DFT results

- ordered W₀.₅Mo₀.₅PI (Pmc2₁), -1.5% biaxial strain in the (010) plane: optB88-vdW density of states within about 0.4 eV of the Fermi level 0.600 states/eV per atom
- HfTi₂SrO₆ (R32), at 3 GPa: r²SCAN magnetic moment 0.19 μB per atom
- Ta3NbWMo3 (Cmm2): PET-OMAD-S (machine-learned potential) shear modulus (Hill average) 62.60 GPa, Young's modulus (Hill average) 171.4 GPa
- CuSnSb2 (R3m): PET-OMat-S (machine-learned potential) lowest optical phonon at the zone centre (negative if imaginary) 33.79 cm⁻¹
- MoSeTe (P3m1), +0.75% biaxial strain in the (0001) plane: rev-vdW-DF2 energy relative to the unstrained cell 1.312 meV/atom, mean in-plane stress, positive in tension 1.277 GPa
- Ba₂SbTaO₆ (P4/mmm): MACE-MPA-0 (machine-learned potential) volume 15.6 Å³ per atom
- ordered Sn₂PbSe₁.₅Te₁.₅ (P2/m), at 4 GPa: r²SCAN lattice constant a 7.476 Å, lattice constant b 4.321 Å, lattice constant c 10.61 Å, density 7.311 g/cm³, mean distance to the nearest neighbour 3.041 Å, mean distance from the Pb site to its 6 nearest neighbours 3.104 Å
- L12 Pd₃Au: MACE-MPA-0 (machine-learned potential) volume 16.1 Å³ per atom
- K8CrO6 (P63cm): PBE+U magnetic moment 0.13 μB per atom
- GaB₂N₂Sb (P3m1): PET-OMAD-S (machine-learned potential) lowest optical phonon at the zone centre (negative if imaginary) 68.89 cm⁻¹
- Co₁₁Ru (Pmm2), -3% biaxial strain in the (001) plane: PW91 magnetic moment 1.33 μB per atom
- PbCsClI₂ (Pmmm): HSE calculated band gap 3.04 eV
- SnSi₂O₆ (C2), -1.2% biaxial strain in the (010) plane: HSEsol calculated smallest direct gap 5.249 eV
- ZrAlScO₅ (Amm2), at 6 GPa: HSE calculated band gap 6.04 eV
- SnGeS4 (P-3m1), +2.25% shear strain between [11-20] and [0001]: rev-vdW-DF2 energy relative to the unstrained cell 0.336 meV/atom, shear stress 0.227 GPa
- Al₃P₂As (P3m1), -2.4% uniaxial strain along [0001]: GFN1-xTB (tight binding) energy relative to the unstrained cell 4.503 meV/atom, uniaxial stress, positive in tension -2.788 GPa